[hybrid DFT (HSE06)] zinc-blende BN, C-Mg pair (CN–MgB), charge -1, spin 1/2, about C3v symmetry, nucleus: N with 4 B at 1.55 to 1.58 Å, 2.6 Å from the atom with the most spin, mean of 6 alike: isotropic ¹⁴N hyperfine coupling a = 1.07 MHz, axial ¹⁴N hyperfine coupling b (A∥ = a + 2b) = 0.40 MHz, net spin on the atom (in its Voronoi cell) = 0.004 electrons, net p spin on the atom (in its PAW sphere) = 0.003 electrons
[hybrid DFT (HSE06)] wurtzite AlN in P63mc, B on Al's site next to a vacancy of N, charge +2, spin 1/2, about Cs symmetry, nucleus: N with 4 Al at 1.85 to 1.92 Å, 1.85 Å from the atom with the most spin, mean of 2 alike: isotropic ¹⁴N hyperfine coupling a = 6.16 MHz, axial ¹⁴N hyperfine coupling b (A∥ = a + 2b) = 1.53 MHz, quadrupole coupling eQVzz/h of ¹⁴N = 0.53 MHz, field-gradient asymmetry η = 0.57, net spin on the atom (in its Voronoi cell) = 0.029 electrons, net s spin on the atom (in its PAW sphere) = 0.002 electrons
[DD-PBE0 on HSE06 geometries] wurtzite GaN in P63mc, Li on Ga's site next to interstitial Li, charge 0, spin 1/2, about Cs symmetry, nucleus: N with 4 Ga at 1.93 to 1.95 Å, 2.98 Å from the atom with the most spin, mean of 2 alike: isotropic ¹⁴N hyperfine coupling a = 3.12 MHz, axial ¹⁴N hyperfine coupling b (A∥ = a + 2b) = 3.29 MHz, quadrupole coupling eQVzz/h of ¹⁴N = 0.39 MHz, net spin on the atom (in its Voronoi cell) = 0.058 electrons